hydroxylated α-cristobalite SiO2(101) (single silanols, 4.9 OH/nm²), reaction O-Si(NMe2)3* + H2O → O-Si(NMe2)2(OH)* + HNMe2 (co-reactant's ligand exchange; following O-H* + Si(NMe2)4 → O-Si(NMe2)3* + HNMe2; the grafted Si is bonded to one O of the surface), slab area 1.63 nm² per cell by transition-state theory on RPBE//r²SCAN+rVV10 (remark: r2SCAN+rVV10 missed its lab check on barriers) => log10 of the reaction rate per free site (s⁻¹) from the gas phase at 1 Torr and 100 °C -14.0, log10 of the reaction rate per free site (s⁻¹) from the gas phase at 1 Torr and 200 °C -10.9, log10 of the reaction rate per free site (s⁻¹) from the gas phase at 1 Torr and 300 °C -8.8, log10 of the reaction rate per free site (s⁻¹) from the gas phase at 1 Torr and 400 °C -7.4, log10(k/s⁻¹) from the adsorbed state at 100 °C -6.8, log10(k/s⁻¹) from the adsorbed state at 200 °C -2.9
H-covered Si(111), reaction GeCl4(g) + H* → GeCl3* + HCl(g) (exchange with a surface group; the two bonds swap partners) at a surface Si atom, 1.15 nm² cell by transition-state theory on HSE06-D3(BJ)//r²SCAN+rVV10 with a CCSD(T) cluster correction (remark: not checked against measurements) => log10 of the reaction rate per free site in s⁻¹ from the gas at 1 Torr and 400 °C -13.7, log10 of the reaction rate per free site in s⁻¹ from the gas at 1 Torr and 600 °C -9.8, log10 of the reaction rate per free site in s⁻¹ from the gas at 1 Torr and 800 °C -7.4, log10 of the reaction rate per free site in s⁻¹ from the gas at 1 Torr and 1000 °C -5.7, log10(k/s⁻¹) from the adsorbed state at 400 °C -5.2, log10(k/s⁻¹) from the adsorbed state at 600 °C -1.0
H/Ge(110) at a coverage of one H on every top-layer Ge atom, etch step (*Ge)(*GeH)2GeH + NH3(g) → (*GeH)2GeH(NH2) + *GeH (NH3 breaking the Ge-Ge back bond), supercell cross-section 1.36 nm² by transition-state theory on HSE06-D3(BJ)//r²SCAN+rVV10 (remark: r2SCAN+rVV10 missed its lab check on barriers) => log10 of the reaction rate per free site in s⁻¹ from the gas phase at 1 Torr and 25 °C -18.5, log10 of the reaction rate per free site in s⁻¹ from the gas phase at 1 Torr and 250 °C -9.5, log10 of the reaction rate per free site in s⁻¹ from the gas phase at 1 Torr and 600 °C -4.6, log10(k/s⁻¹) for barrier crossing from the adsorbed state at 25 °C -12.3
amorphous InGaZnO4 with a surface OH density of 6.9 nm⁻², reaction OH* + MeOH → OMe* + H2O (surface group's replacement), slab area 1.16 nm² per cell by transition-state theory on HSE06-D3(BJ)//r²SCAN+rVV10 (remark: not checked against measurements; one patch of a glass that a learned potential made; the barrier may be largely the molecule's release from another site; the products lie above the transition state) => log10 of the reaction rate per free site (s⁻¹) from the gas phase at 1 Torr and 100 °C 1.7, log10 of the reaction rate per free site (s⁻¹) from the gas phase at 1 Torr and 200 °C 1.3, log10 of the reaction rate per free site (s⁻¹) from the gas phase at 1 Torr and 300 °C 1.1, log10 of the reaction rate per free site (s⁻¹) from the gas phase at 1 Torr and 400 °C 0.9, log10(k/s⁻¹) from the adsorbed state at 100 °C 2.0, log10(k/s⁻¹) from the adsorbed state at 200 °C 4.0
amorphous HfO2 with 6.7×10¹⁴ F atoms/cm², ligand transfer F* + Ga(CH3)3 → CH3* + GaF(CH3)2, which hands CH3 to a top Hf atom (originally bonded to 5 F and 1 O), 1.19 nm^2 surface supercell by transition-state theory on ωB97M-V//r²SCAN+rVV10 (remark: r2SCAN+rVV10 missed its lab check on barriers; a higher saddle may lie on the way; a lower path may exist; one patch of a glass that a learned potential made; the barrier may be largely the molecule's release from another site; the products lie above the transition state; the saddle may be that of another motion; the surface is metastable, as it has a lower form) => log10 of the reaction rate per free site (s⁻¹) from the gas at 1 Torr and 150 °C -7.7, log10 of the reaction rate per free site (s⁻¹) from the gas at 1 Torr and 250 °C -6.2, log10 of the reaction rate per free site (s⁻¹) from the gas at 1 Torr and 350 °C -5.1, log10(k/s⁻¹) from the adsorbed state at 150 °C -4.3, log10(k/s⁻¹) from the adsorbed state at 250 °C -0.8, log10(k/s⁻¹) from the adsorbed state at 350 °C 1.6
clean GaN(0001)-(2×2) with Ga adatoms, reaction SiH2Cl2(g) → SiH2Cl* + Cl* (dissociative adsorption; SiH2Cl goes to the Ga adatom and Cl to the Ga rest atom) at an adatom and the nearest rest atom (bare Ga and bare Ga), periodic surface cell, 1.05 nm² by transition-state theory on rev-vdW-DF2//r²SCAN+rVV10 (remark: r2SCAN+rVV10 missed its lab check on barriers) => log10 of the reaction rate per free site in s⁻¹ from the gas at 1 Torr and 700 °C 3.2, log10 of the reaction rate per free site in s⁻¹ from the gas at 1 Torr and 900 °C 2.9, log10 of the reaction rate per free site in s⁻¹ from the gas at 1 Torr and 1100 °C 2.8, log10(k/s⁻¹) from the adsorbed state at 700 °C 12.0, log10(k/s⁻¹) from the adsorbed state at 900 °C 12.1, log10(k/s⁻¹) from the adsorbed state at 1100 °C 12.1
amorphous Si3N4 with 4.3 F and 4.3 NH per nm², etch step (*N)SiF3 + Cl(g) → *N• + SiClF3(g) (Cl• breaking the last Si-N back bond, from the Si side; once the site has reacted with 2 HF), four-coordinate silicon site, initial bond distances 1.57, 1.58 and 1.58 Å to fluorine and 1.67 Å to nitrogen, 1.16 nm² cell by transition-state theory on RPBE//r²SCAN+rVV10 (remark: r2SCAN+rVV10 missed its lab check on barriers; a higher saddle may lie on the way; its edge-sharing tetrahedra may be unusually reactive; one patch of a glass that a learned potential made; one site of one small amorphous model; semilocal DFT tends to lower or remove radicals' barriers; the surface is metastable, as it has a lower form; without the halogen atom's spin-orbit coupling) => log10 of the reaction rate per free site (s⁻¹) from the gas at 1 Torr and 600 °C 4.0
GaAs(110) clean surface, reaction H2O → OH* + H* (dissociative adsorption), periodic surface cell, 1.35 nm² by transition-state theory on rev-vdW-DF2//r²SCAN+rVV10 (remark: r2SCAN+rVV10 missed its lab check on barriers) => log10 of the reaction rate per free site in s⁻¹ from the gas at 1 Torr and 100 °C -5.0, log10 of the reaction rate per free site in s⁻¹ from the gas at 1 Torr and 200 °C -3.4, log10 of the reaction rate per free site in s⁻¹ from the gas at 1 Torr and 300 °C -2.4, log10 of the reaction rate per free site in s⁻¹ from the gas at 1 Torr and 400 °C -1.7, log10(k/s⁻¹) from the adsorbed state at 100 °C -4.2, log10(k/s⁻¹) from the adsorbed state at 200 °C -0.5
Si0.5Ge0.5(100)-(2×1), with one Cl on each dimer atom, etch step H(g) → H (on the site's own Ge), with the surface's Ge-Si and Ge-Cl parted, and Si-Cl formed (the first reaction of H• near the Ge-Si back bond of (*Si)GeCl3; once the site has reacted with 2 Cl2), at a site where one Ge atom starts bonded to Cl at 2.17, Cl at 2.17, Cl at 2.17, Si at 2.52 Å, 1.22 nm² cell by transition-state theory on RPBE//r²SCAN+rVV10 (remark: r2SCAN+rVV10 missed its lab check on barriers; another bond may react more easily; includes the strain of a crowded layer; one random arrangement of the alloy; semilocal DFT tends to lower or remove radicals' barriers; the path was followed in a higher electronic state) => log10 of the reaction rate per free site (s⁻¹) from the gas at 1 Torr and 25 °C -2.7, log10 of the reaction rate per free site (s⁻¹) from the gas at 1 Torr and 250 °C 0.6, log10 of the reaction rate per free site (s⁻¹) from the gas at 1 Torr and 600 °C 2.4